| crystal | symmetry | case | theory | remark | E_surf [J/m²] |
|---|---|---|---|---|---|
| TaW₂Mo(110) slab | P4mm | 4.5 Å thick | EAM (force field) | - | 2.30 |
| Cd₂Mn₃O₈(110) slab | C2/m | 5.0 Å thick | HSE06 | not the ground state | 1.09 |
| Sc5SiS5 | C2/m | (100) surface, 5.5 Å film | PBEsol | - | 1.69 |
| TiCu₂Al₄(112̄0) slab | R3m | 7.0 Å thick | SG4 | doubtful: it includes the strain energy of another functional's geometry | 1.46 |
| LaOsGe3 | I4mm | (100) surface, 17.7 Å film | HSE06 | doubtful: it includes the strain energy of another functional's geometry | 1.30 |
| LaAuZn₂Ge(100) slab | I4mm | 8.5 Å thick | PET-OMat-S (machine-learned potential) | - | 0.95 |
| Ru₄Ni(001) slab | Immm | 19.6 Å thick | PBEsol | - | 3.08 |
| TaPd₂(001) slab | I4/mmm | 16.7 Å thick | HSEsol | doubtful: it includes the strain energy of another functional's geometry | 2.46 |